First-principles data

We ran DFT (PBEsol) on a (100)-oriented film of Fe<sub>2</sub>Pd<sub>3</sub>Ni (~12 Å slab cut parallel to {112} of the tetragonal parent structure, with Co occupying the outermost Fe sites) and found that its net magnetic moment is 1.20 μB/atom.
When AgCo<sub>3</sub>IrAl<sub>3</sub> (P4mm) is calculated with DFT (PBEsol), the net magnetic moment is 0.52 μB/atom.
We ran DFT (PBEsol) on a Fe<sub>2</sub>Ge(001) slab (I4/mmm) (film thickness 11.6 Å) and found that its net magnetic moment is 1.45 μB/atom.
When a (10-10)-oriented film of Ag<sub>2</sub>CrO<sub>2</sub> (approx. thickness 10 Å, Cu instead of the outermost Ag) is calculated with DFT (PBEsol), the net magnetic moment is 0.54 μB/atom.
When a PtNi<sub>2</sub>(010) slab (C2/m) (film thickness 7.3 Å) is calculated with HSE06 hybrid DFT (remark: doubtful: the run may have ended in a false, metastable or unconverged electronic or spin state), the net magnetic moment is 0.78 μB/atom.
When Mn2Ga2Sn (P-3m1) is calculated with SOGGA, the net magnetic moment is 1.01 μB/atom.
We ran MS-B86bl on the (11-20) surface of MnPtGe (P-6m2) (8.5 Å film) and found that its net magnetic moment is 1.34 μB/atom.
When MnFe<sub>5</sub>PtCo (Amm2) is calculated with BEEF-vdW, the net magnetic moment is 2.33 μB/atom.
We ran PBEsol+SOC on a freestanding sheet of MnRhCl<sub>6</sub> (C2) (1-layer) and found that its net magnetic moment is 0.50 μB/atom.
When a Mg<sub>2</sub>TiAu<sub>3</sub>(110) slab (P4/mmm) (film thickness 8.9 Å) is calculated with HSE06 hybrid DFT, the net magnetic moment is 0.24 μB/atom.
We ran WC on a (110) film of Mn2Fe3Co2 (about 11 Å thick (on the ordered crystal's own axes)) and found that its net magnetic moment is 1.88 μB/atom.
When TiMn<sub>2</sub>O<sub>6</sub> (P-31m) is calculated with MS2 (remark: not the ground state), the net magnetic moment is 0.67 μB/atom.
We ran HISS on a Co<sub>2</sub>PdNi(11-20) slab (P-6m2) (film thickness 6.4 Å) (remark: doubtful: the cells may be in different spin or electronic states, so their differences needn't come from the stated change) and found that its net magnetic moment is 1.35 μB/atom.
When Rh<sub>5</sub>PtNi<sub>2</sub> (Cm) is calculated with HSE06 hybrid DFT, the net magnetic moment is 0.61 μB/atom.
We ran r2SCAN meta-GGA on a GdZnAsO(100) slab (P4/nmm) (film thickness 7.9 Å) and found that its net magnetic moment is 1.75 μB/atom.
We ran HSE06 hybrid DFT on a Fe<sub>3</sub>As(0001) slab (P6<sub>3</sub>/mmc) (film thickness 10.5 Å) and found that its net magnetic moment is 2.29 μB/atom.